Computed values

cubic K3SH (space group Pm-3m) by DFT (r2SCAN) → formation enthalpy -0.80 eV per atom
rhombohedral Ga5NP4 (space group R3m) by DFT (PBEsol) → formation enthalpy -0.29 eV per atom
rhombohedral In2Ga3N3Sb2 (space group R3m) by DFT (r2SCAN) → formation enthalpy -0.08 eV per atom
hexagonal LaIrCu (space group P-6m2) by DFT (PBEsol) → formation enthalpy -0.31 eV per atom
cubic Hf3InB (space group Pm-3m) by r²SCAN+SOC → formation enthalpy -0.45 eV per atom
trigonal MgZn2Sb2 (space group P-3m1) by DFT (PBEsol) → formation enthalpy -0.11 eV per atom
rhombohedral La2Rh (space group R-3m) by optB88-vdW → formation enthalpy -0.53 eV per atom
tetragonal TaAgGe2 (space group P4/nmm) by r²SCAN+SOC → formation enthalpy 0.00 eV per atom
orthorhombic LiBaSrCuO4 (space group Pmmm) by DFT (r2SCAN) → formation enthalpy -2.07 eV per atom
OsRuSb4 (space group P2/m) by DFT (r2SCAN) → formation enthalpy -0.19 eV per atom
hexagonal CdWN2 (space group P63mc) by r²SCAN+SOC → formation enthalpy -0.18 eV per atom
rhombohedral Pb3SnTe4 (space group R-3m) by PET-OMAD-S (machine-learned potential) → formation enthalpy -0.35 eV per atom
tetragonal La2RuCuC (space group P4/mmm) by DFT (r2SCAN) → formation enthalpy -0.24 eV per atom
tetragonal HfV2N (space group P4/nmm) by hybrid DFT (HSE06) → formation enthalpy -0.94 eV per atom
orthorhombic RhAl3 (space group Cmcm) by hybrid DFT (HSE06) → formation enthalpy -0.65 eV per atom
HfV3S3Se5 (space group Pm) by rVV10 → formation enthalpy -0.90 eV per atom